Relaxed structures from a DFT study of P on As's site at the perfect screw dislocation in GaAs (F-43m)

They can include metastable forms and reference structures, such as a clean host or a free molecule. Learned potentials proposed many of the starting structures, and made any amorphous part.

The defect in the dipole's cell (As287Ga288P, charge -1, net moment 1 μB), relaxed in r2SCAN:
576
Lattice="21.2493 -19.6576 2.0034 20.655 19.6576 -2.0062 0 0 16.0337" pbc="T T T"
Ga 30.107 10.229 -0.971
As 13.843 9.347 -0.751
As 27.778 9.458 -0.757
Ga 13.84 6.894 -0.68
As 25.47 6.176 -0.565
Ga 16.157 10.18 -0.597
Ga 23.126 10.259 -0.568
As 16.155 12.634 -0.56
Ga 25.43 13.559 -0.593
As 18.513 6.123 -0.506
Ga 20.824 6.963 -0.489
As 20.812 9.419 -0.53
As 23.115 12.717 -0.506
Ga 18.462 13.476 -0.471
Ga 18.543 3.67 -0.363
As 18.439 15.93 -0.323
Ga 20.737 16.785 -0.293
Ga 40.718 0.4 0.027
As 20.657 19.234 -0.028
Ga 5.786 0.485 0.113
As 25.703 -3.655 0.378
Ga 14.122 -2.955 0.38
Ga 30.072 0.482 0.398
As 5.686 2.925 0.385
Ga 35.965 3.597 0.444
Ga 28.018 -2.804 0.455
As 33.666 2.721 0.627
Ga 8.002 3.7 0.618
As 11.852 -3.883 0.692
As 8.009 6.166 0.73
As 30.41 -6.932 0.83
Ga 11.81 -6.299 0.773
Ga 31.288 6.947 0.906
As 10.337 9.406 0.977
As 31.291 9.408 0.984
As 9.459 -6.971 1.12
Ga 10.329 6.946 1.059
Ga 32.72 -6.133 1.2
As 28.943 6.243 1.214
Ga 12.669 10.176 1.209
As 32.706 -3.659 1.281
As 12.727 2.785 1.328
Ga 28.965 3.815 1.282
Ga 26.617 10.279 1.288
As 15.019 6.09 1.37
Ga 24.306 6.995 1.445
As 17.327 9.377 1.424
As 24.298 9.452 1.419
As 26.616 12.742 1.362
Ga 14.985 13.446 1.434
Ga 7.04 -2.767 1.528
Ga 15.032 3.633 1.517
As 21.993 6.154 1.523
Ga 17.334 6.922 1.474
Ga 19.639 10.216 1.475
As 19.628 12.671 1.527
Ga 21.936 13.514 1.523
As 4.739 -3.639 1.585
Ga 35.033 -2.928 1.598
As 26.669 2.903 1.578
As 10.711 -0.567 1.659
As 19.712 2.85 1.677
Ga 22.016 3.698 1.661
As 21.901 15.967 1.682
Ga 12.945 0.37 1.915
Ga 26.623 0.432 1.887
As 17.502 -0.453 2.019
As 34.924 -0.485 1.953
As 24.348 -0.396 1.976
Ga 2.278 0.439 2.006
Ga 19.796 0.402 1.962
Ga 37.231 0.371 2.026
As 6.956 -0.331 2.096
As 20.002 -16.807 2.296
Ga 22.304 -15.953 2.309
As 22.199 -3.691 2.282
Ga 17.57 -2.904 2.271
Ga 24.503 -2.836 2.316
As 22.282 -13.499 2.445
As 19.922 -6.989 2.439
Ga 22.233 -6.144 2.441
As 15.269 -3.753 2.401
As 37.17 2.814 2.396
Ga 4.531 3.733 2.407
Ga 17.619 -12.748 2.495
Ga 24.593 -12.659 2.516
As 17.618 -10.288 2.544
As 24.594 -10.201 2.544
Ga 19.931 -9.446 2.491
Ga 15.279 -6.207 2.538
As 15.306 -13.591 2.597
As 26.914 -6.9 2.599
As 29.271 -3.618 2.599
Ga 10.611 -2.914 2.612
Ga 26.908 -9.354 2.675
As 9.174 3.014 2.72
Ga 32.478 3.635 2.746
Ga 12.964 -9.48 2.761
As 12.968 -7.029 2.774
Ga 29.246 -6.085 2.776
As 32.475 6.103 2.843
Ga 30.007 0.622 2.95
Ga 30.112 10.246 3.039
Ga 9.074 0.609 3.067
As 11.523 6.109 3.133
As 33.924 -7.034 3.198
Ga 8.289 -6.1 3.188
Ga 11.524 3.643 3.227
Ga 31.577 -2.902 3.339
As 30.125 3.029 3.266
Ga 13.844 6.915 3.333
Ga 27.781 7.012 3.267
As 13.836 9.372 3.263
As 27.782 9.468 3.266
As 8.314 -3.629 3.362
As 25.468 6.187 3.445
Ga 16.156 10.186 3.413
Ga 23.123 10.252 3.44
Ga 25.427 13.549 3.408
As 18.505 6.112 3.502
Ga 20.818 6.955 3.518
As 20.81 9.412 3.478
As 16.15 12.64 3.451
As 23.114 12.708 3.5
Ga 18.459 13.481 3.54
As 36.229 -3.76 3.577
Ga 3.544 -2.832 3.65
As 16.218 2.811 3.583
Ga 18.531 3.656 3.647
Ga 25.491 3.73 3.561
Ga 38.525 -2.908 3.702
As 23.184 2.888 3.684
As 18.432 15.935 3.691
Ga 20.73 16.789 3.722
As 27.893 -0.331 3.893
As 38.465 -0.457 3.964
As 3.385 -0.393 3.992
As 20.955 -0.424 3.99
Ga 16.264 0.372 3.963
Ga 23.233 0.438 3.957
Ga 40.752 0.4 4.012
As 20.642 19.238 4.002
As 13.936 -0.482 4.067
Ga 5.651 0.441 4.076
Ga 33.899 0.361 4.075
As 23.478 -16.77 4.289
Ga 18.823 -16 4.334
As 18.736 -3.727 4.289
Ga 21.036 -2.873 4.257
As 31.659 -0.566 4.318
Ga 18.761 -6.181 4.438
As 25.694 -3.637 4.384
Ga 14.078 -2.927 4.387
Ga 28 -2.766 4.441
As 5.707 2.909 4.395
As 18.8 -13.543 4.477
As 25.76 -13.472 4.527
Ga 21.11 -12.697 4.459
As 21.104 -10.24 4.497
Ga 23.419 -9.398 4.532
As 16.452 -7.022 4.528
As 23.411 -6.941 4.471
Ga 35.982 3.628 4.464
Ga 14.142 -12.765 4.646
Ga 16.455 -9.478 4.565
Ga 25.727 -6.095 4.558
Ga 28.074 -12.65 4.696
As 14.145 -10.311 4.715
As 28.077 -10.199 4.701
As 11.744 -3.662 4.678
As 33.679 2.782 4.65
Ga 7.996 3.835 4.679
As 30.414 -6.965 4.844
Ga 11.759 -6.148 4.774
As 7.987 6.256 4.754
Ga 30.404 -9.418 4.93
Ga 31.281 6.939 4.91
As 10.34 9.413 4.989
As 31.288 9.402 4.988
As 9.451 -6.946 5.137
Ga 10.334 6.957 5.066
Ga 32.767 -6.292 5.194
As 28.953 6.184 5.237
Ga 12.67 10.178 5.246
As 32.806 -3.877 5.264
Ga 28.949 3.724 5.343
Ga 26.605 10.29 5.297
As 12.72 2.736 5.367
As 15.013 6.074 5.38
As 17.325 9.373 5.431
As 24.293 9.449 5.43
As 26.6 12.742 5.376
Ga 7.06 -2.809 5.503
Ga 15.029 3.61 5.536
As 21.987 6.156 5.532
Ga 17.33 6.915 5.484
Ga 24.299 6.991 5.457
Ga 19.64 10.215 5.483
As 19.632 12.672 5.533
Ga 14.984 13.443 5.452
Ga 21.943 13.518 5.53
As 4.746 -3.655 5.586
Ga 35.076 -2.959 5.594
As 26.638 2.924 5.584
Ga 9.039 0.557 5.674
As 19.71 2.85 5.683
Ga 22.015 3.701 5.667
As 21.913 15.974 5.686
Ga 19.779 0.4 5.941
Ga 26.713 0.479 5.857
As 17.496 -0.461 5.968
As 35.132 -0.511 5.956
As 6.83 -0.387 6.027
As 24.414 -0.38 5.98
Ga 37.374 0.37 6.029
Ga 12.851 0.33 6.131
Ga 2.278 0.439 6.055
As 20.007 -16.809 6.301
Ga 22.307 -15.96 6.314
As 22.206 -3.683 6.297
Ga 17.561 -2.909 6.266
Ga 24.51 -2.823 6.332
As 15.261 -3.761 6.383
As 37.192 2.807 6.397
Ga 4.528 3.731 6.39
As 22.285 -13.504 6.452
Ga 17.626 -12.736 6.507
Ga 24.596 -12.662 6.526
Ga 19.935 -9.439 6.503
As 19.926 -6.982 6.453
Ga 15.276 -6.215 6.534
Ga 22.238 -6.138 6.453
As 15.314 -13.57 6.616
As 17.622 -10.278 6.558
As 24.588 -10.208 6.552
As 26.9 -6.927 6.601
As 29.224 -3.653 6.578
Ga 12.96 -9.483 6.735
Ga 26.907 -9.383 6.677
As 12.959 -7.027 6.721
As 9.169 2.872 6.653
Ga 29.223 -6.109 6.774
Ga 10.609 -3.014 6.826
Ga 32.433 3.635 6.785
As 31.642 -0.588 6.905
As 32.458 6.103 6.854
Ga 30.107 10.234 7.048
Ga 31.566 -3.017 7.149
As 10.696 -0.588 7.083
As 11.508 6.105 7.137
Ga 8.268 -6.107 7.21
Ga 11.479 3.643 7.203
As 33.92 -7.033 7.258
As 30.112 2.89 7.31
Ga 13.839 6.895 7.341
Ga 27.77 7.028 7.252
As 13.841 9.348 7.274
As 27.774 9.473 7.264
As 8.272 -3.649 7.403
Ga 16.157 10.179 7.422
Ga 25.431 13.557 7.426
As 18.513 6.122 7.513
As 25.465 6.183 7.453
Ga 20.825 6.963 7.53
As 20.813 9.419 7.489
Ga 23.127 10.259 7.451
As 16.154 12.633 7.461
As 23.116 12.717 7.513
Ga 18.462 13.476 7.547
As 36.222 -3.764 7.606
As 16.243 2.817 7.6
Ga 25.484 3.726 7.598
Ga 38.516 -2.911 7.722
Ga 3.56 -2.826 7.653
As 23.176 2.888 7.692
Ga 18.544 3.67 7.656
As 18.438 15.929 7.698
Ga 20.735 16.784 7.726
As 27.759 -0.398 7.939
Ga 33.793 0.313 7.884
Ga 23.22 0.436 7.94
As 38.451 -0.465 8.027
As 3.484 -0.381 8.01
As 20.926 -0.42 7.988
Ga 16.429 0.38 7.969
Ga 40.728 0.399 8.047
As 20.654 19.232 7.997
As 14.187 -0.503 8.056
Ga 5.787 0.485 8.132
As 23.472 -16.768 8.303
Ga 18.833 -15.993 8.343
As 18.722 -3.721 8.296
Ga 21.024 -2.869 8.263
Ga 29.96 0.575 8.251
Ga 18.751 -6.177 8.446
As 25.693 -3.657 8.392
Ga 14.123 -2.954 8.398
As 5.687 2.925 8.403
As 18.806 -13.54 8.485
As 25.762 -13.471 8.539
Ga 21.115 -12.698 8.465
As 21.106 -10.243 8.505
Ga 23.419 -9.402 8.541
As 16.439 -7.016 8.538
As 23.409 -6.949 8.48
Ga 28.01 -2.816 8.479
Ga 35.969 3.599 8.456
Ga 16.445 -9.474 8.576
Ga 25.723 -6.109 8.566
As 33.663 2.728 8.629
Ga 8.002 3.7 8.636
Ga 14.128 -12.751 8.658
Ga 28.07 -12.629 8.74
As 14.124 -10.286 8.724
As 28.075 -10.182 8.727
As 11.853 -3.881 8.71
As 8.009 6.166 8.749
As 30.404 -6.95 8.848
Ga 11.811 -6.297 8.791
Ga 30.409 -9.408 8.942
Ga 31.287 6.95 8.926
As 10.335 9.408 8.998
As 31.291 9.411 9.001
As 9.46 -6.968 9.138
Ga 10.329 6.947 9.078
Ga 32.718 -6.162 9.202
As 28.94 6.255 9.23
Ga 12.664 10.19 9.23
As 32.711 -3.697 9.267
As 12.727 2.786 9.346
Ga 28.955 3.831 9.307
Ga 26.618 10.279 9.314
As 15.018 6.092 9.391
As 17.326 9.378 9.444
As 24.298 9.453 9.44
As 26.617 12.742 9.384
Ga 14.977 13.456 9.449
Ga 7.04 -2.767 9.547
Ga 15.032 3.635 9.537
As 21.994 6.154 9.543
Ga 17.334 6.923 9.493
Ga 24.307 6.996 9.467
Ga 19.638 10.217 9.494
As 19.626 12.672 9.546
Ga 21.935 13.514 9.542
As 4.74 -3.64 9.605
Ga 35.03 -2.928 9.596
As 26.665 2.903 9.587
As 10.711 -0.567 9.677
As 19.714 2.85 9.698
Ga 22.019 3.697 9.684
As 21.899 15.967 9.701
As 34.887 -0.49 9.942
Ga 12.945 0.371 9.934
Ga 26.61 0.431 9.908
As 17.504 -0.453 10.04
As 24.338 -0.397 9.991
Ga 2.276 0.438 10.027
Ga 19.798 0.402 9.988
Ga 37.204 0.363 10.029
As 6.957 -0.331 10.115
As 20.003 -16.809 10.316
Ga 22.305 -15.954 10.328
As 22.198 -3.692 10.3
Ga 17.571 -2.904 10.29
Ga 24.502 -2.836 10.337
As 15.27 -3.752 10.419
As 37.158 2.806 10.413
Ga 4.531 3.734 10.425
As 22.281 -13.5 10.463
Ga 17.62 -12.748 10.512
Ga 24.592 -12.661 10.534
Ga 19.931 -9.446 10.509
As 19.922 -6.989 10.457
Ga 22.232 -6.144 10.459
As 15.305 -13.59 10.612
As 17.617 -10.288 10.561
As 24.591 -10.204 10.561
As 26.908 -6.906 10.615
Ga 15.279 -6.207 10.556
As 29.266 -3.63 10.598
Ga 10.612 -2.913 10.63
Ga 26.904 -9.358 10.691
As 9.175 3.015 10.738
Ga 12.965 -9.479 10.779
As 12.969 -7.028 10.791
Ga 29.237 -6.088 10.788
Ga 30.078 0.586 10.8
Ga 32.47 3.628 10.772
As 32.476 6.097 10.857
Ga 9.075 0.61 11.084
Ga 30.113 10.243 11.06
As 33.912 -7.016 11.225
Ga 8.29 -6.1 11.207
As 30.129 2.986 11.249
Ga 11.524 3.645 11.245
As 11.523 6.112 11.151
Ga 31.575 -2.859 11.277
Ga 27.789 6.999 11.297
As 13.832 9.383 11.283
As 27.785 9.459 11.289
As 8.315 -3.628 11.38
Ga 13.842 6.923 11.351
Ga 16.153 10.194 11.429
Ga 25.427 13.549 11.427
As 18.506 6.112 11.52
As 25.471 6.183 11.464
Ga 20.819 6.956 11.536
As 20.809 9.412 11.496
Ga 23.123 10.252 11.46
As 16.143 12.649 11.467
As 23.114 12.708 11.518
As 36.212 -3.751 11.593
As 16.219 2.811 11.601
Ga 25.501 3.725 11.581
Ga 18.453 13.486 11.556
Ga 38.51 -2.905 11.718
Ga 3.542 -2.833 11.668
As 23.193 2.886 11.705
Ga 18.532 3.656 11.665
As 18.422 15.94 11.707
Ga 20.722 16.791 11.738
As 27.94 -0.317 11.865
As 38.433 -0.456 11.982
As 3.384 -0.394 12.011
As 20.968 -0.423 12.014
Ga 16.264 0.371 11.982
Ga 23.251 0.435 11.987
Ga 40.727 0.399 12.029
As 20.631 19.24 12.016
As 13.936 -0.482 12.085
Ga 33.805 0.313 12.082
Ga 5.651 0.442 12.094
As 31.582 -0.61 12.238
As 23.477 -16.77 12.308
As 18.739 -3.727 12.308
Ga 21.04 -2.873 12.276
Ga 18.813 -16.004 12.351
As 25.707 -3.631 12.397
Ga 14.078 -2.927 12.405
Ga 28.017 -2.747 12.444
As 5.708 2.91 12.412
As 18.796 -13.546 12.495
As 25.761 -13.47 12.544
Ga 21.108 -12.699 12.476
As 21.104 -10.241 12.515
Ga 23.419 -9.396 12.549
As 16.453 -7.023 12.545
As 23.415 -6.939 12.488
Ga 18.761 -6.181 12.456
Ga 35.958 3.612 12.483
Ga 16.455 -9.479 12.583
Ga 25.732 -6.088 12.575
Ga 14.141 -12.768 12.664
Ga 28.075 -12.646 12.714
As 14.145 -10.314 12.732
As 28.078 -10.193 12.718
As 11.744 -3.663 12.696
As 33.659 2.753 12.67
Ga 7.996 3.838 12.696
Ga 11.759 -6.149 12.792
As 7.988 6.26 12.771
Ga 30.404 -9.403 12.948
As 30.415 -6.95 12.859
Ga 31.285 6.927 12.93
As 10.339 9.422 13.005
As 31.288 9.392 13.005
Ga 10.334 6.965 13.083
As 9.451 -6.948 13.155
Ga 32.758 -6.235 13.221
As 32.771 -3.817 13.276
As 28.969 6.136 13.254
Ga 12.665 10.199 13.264
Ga 26.607 10.286 13.316
As 12.72 2.736 13.384
Ga 28.982 3.657 13.373
As 15.013 6.075 13.393
As 17.324 9.375 13.446
As 24.294 9.446 13.447
As 26.601 12.739 13.393
Ga 7.059 -2.809 13.52
As 21.989 6.154 13.549
Ga 17.329 6.917 13.499
Ga 24.302 6.988 13.475
Ga 19.639 10.217 13.499
As 19.63 12.674 13.547
Ga 14.979 13.456 13.471
Ga 21.941 13.519 13.545
As 4.746 -3.655 13.604
Ga 35.049 -2.941 13.611
As 26.653 2.914 13.603
Ga 15.029 3.61 13.551
Ga 9.039 0.558 13.69
As 19.713 2.849 13.701
Ga 22.019 3.7 13.684
As 21.911 15.975 13.7
Ga 26.784 0.471 13.868
As 17.5 -0.462 13.985
As 35.067 -0.502 13.988
As 6.831 -0.388 14.044
As 24.462 -0.379 14.002
Ga 19.783 0.399 13.96
Ga 37.318 0.36 14.049
Ga 12.849 0.33 14.148
Ga 2.271 0.439 14.069
As 19.999 -16.81 14.319
Ga 22.301 -15.96 14.33
As 22.215 -3.681 14.314
Ga 17.562 -2.91 14.283
Ga 24.523 -2.822 14.347
As 15.262 -3.762 14.4
As 37.179 2.802 14.416
Ga 4.527 3.733 14.406
As 22.285 -13.503 14.469
Ga 17.62 -12.742 14.524
Ga 24.597 -12.657 14.542
Ga 19.934 -9.44 14.52
As 19.928 -6.983 14.47
Ga 22.241 -6.137 14.469
As 15.308 -13.581 14.634
As 17.621 -10.282 14.575
As 24.594 -10.201 14.568
As 26.915 -6.909 14.618
Ga 15.276 -6.217 14.551
As 29.255 -3.607 14.592
Ga 26.913 -9.369 14.693
As 12.959 -7.031 14.738
As 9.169 2.872 14.669
Ga 12.959 -9.487 14.753
Ga 29.238 -6.068 14.786
Ga 10.609 -3.015 14.842
Ga 32.427 3.612 14.812
As 32.459 6.087 14.875
As 10.695 -0.589 15.099
P 31.696 -0.543 15.143
Ga 8.268 -6.109 15.227
Ga 31.587 -2.877 15.189
Ga 11.479 3.644 15.219
As 11.508 6.106 15.152
As 33.911 -7.007 15.279
Ga 27.781 7.007 15.262
As 8.271 -3.651 15.42
As 30.133 2.813 15.366
As 36.208 -3.753 15.623
As 16.242 2.816 15.615
Ga 25.493 3.718 15.615
Ga 38.505 -2.907 15.741
Ga 3.558 -2.824 15.668
As 23.182 2.886 15.708
As 38.438 -0.46 16.038
As 3.483 -0.38 16.022
As 20.939 -0.419 16.003
As 27.831 -0.384 15.986
Ga 33.734 0.277 15.978
Ga 16.427 0.38 15.983
Ga 23.24 0.434 15.951
As 14.186 -0.505 16.071
As 23.47 -16.767 16.318
As 18.724 -3.721 16.312
Ga 21.028 -2.869 16.277
Ga 18.821 -15.997 16.36
As 18.803 -13.542 16.501
Ga 21.112 -12.699 16.481
As 21.107 -10.243 16.522
As 23.413 -6.947 16.497
Ga 18.751 -6.177 16.462
As 25.764 -13.469 16.555
Ga 16.444 -9.476 16.592
Ga 23.42 -9.4 16.558
As 16.439 -7.017 16.555
Ga 25.729 -6.106 16.581
Ga 14.125 -12.758 16.676
As 14.123 -10.291 16.741
As 28.079 -10.175 16.743
Ga 28.071 -12.624 16.757
Ga 30.411 -9.395 16.958
